At the PBEsol on HSE06 geometries level, the Ca_Al–Hf_Al complex in sapphire (Al2O3) (charge +1, spin 1/2, about C1 symmetry, nucleus: Al with 6 O at 1.79 to 2.18 Å, 2.18 Å from the atom with the most spin) shows a quadrupole coupling eQVzz/h of ²⁷Al of -6.90 MHz and a net spin on the atom (in its Voronoi cell) of -0.002 electrons.
At the HSE06 level, In_P in zinc blende InP (F-43m) (charge +3, spin 1/2, about Cs symmetry, nucleus: In with 3 In at 2.87 to 3.06 Å and 2 P at 3.00 to 3.30 Å, part of the defect and with the most spin) (remark: this charge is never the stable one; the isotropic part lacks core polarization) shows an isotropic ¹¹⁵In hyperfine coupling a of -452 MHz and an axial ¹¹⁵In hyperfine coupling b (A∥ = a + 2b) of 145 MHz.
According to r2SCAN+rVV10, polar Pca2₁ HfO2 containing Gd on 6.25% of cation sites together with compensating O-site vacancies on 1.56% of O sites (Hf30Gd2O63 SQS (one configuration), (001) film strained biaxially by +1%, collective polarization reversal with role reversal of polar and spacer layers) has a mean travel of the anions relative to the cations of 0.518 Å and an effective charge of an anion over its travel of -1.90 e.
According to LDA, polar orthorhombic (Pca21) HfO2 with Ba on 3.12% of the cation sites and Mo on 3.12% of the cation sites (stress-free, one quasi-random Hf30BaMoO64 cell, single domain, axis 1 the long one and 3 along the polarization as counted from fluorite) (remark: not checked against measurements) has a piezoelectric constant e31 of -1.86 C/m², a piezoelectric constant e32 of -1.43 C/m², a piezoelectric constant e15 of -0.18 C/m² and a piezoelectric constant e24 of 0.80 C/m².
At the HISS level, the B_Ga–Li_Ga complex in hexagonal GaN (total magnetization (μB): 1 for q = +1, 0 for q = 0, metastable minimum for q = 0) (remark: the same atoms are lower as another defect; this method missed its lab check) shows a transition level above valence band (+1/0) of 2.06 eV and a transition level below conduction band (+1/0) of 2.00 eV.
According to DD-PBE0 on HSE06 geometries, the Ga_Al–Y_Al complex in wurtzite AlN (P63mc) (charge +1, spin 1/2, about C1 symmetry, nucleus: Ga with 4 N at 1.90 to 1.97 Å, part of the defect, 1.97 Å from the atom with the most spin) (remark: the isotropic part lacks core polarization) has an isotropic ⁶⁹Ga hyperfine coupling a of -94.2 MHz and an axial ⁶⁹Ga hyperfine coupling b (A∥ = a + 2b) of 2.73 MHz.
At the r2SCAN with a full core hole level, an O atom (neighbours In at 2.04 Å (which has 4 O), In at 2.12 Å (5 O), In at 2.21 Å (6 O), In at 2.35 Å (6 O)) in amorphous phase of In-Ga-Zn-O with 2:1:1 cation stoichiometry (no defects, quench #6, broadening = 1 eV, energy calibrated to expt. ZnO peak) (remark: not checked against measurements; a learned potential made the glass) shows a peak cross-section of the O K-edge absorption (1st of 2 peaks) of 0.84 Mb and a peak cross-section of the O K-edge absorption (2nd of 2 peaks) of 0.99 Mb.
At the r2SCAN+rVV10 level, tetragonal Hf0.5Zr0.5O2:S (P42/nmc), 6.25% anion-site substitution (σ = 0, single SQS configuration, Hf16Zr16O60S4) (remark: this method missed its lab check; the tetragonal cell is distorted, and is tetragonal only on average) shows an energy relative to the polar Pca21 phase of 51.5 meV per formula unit.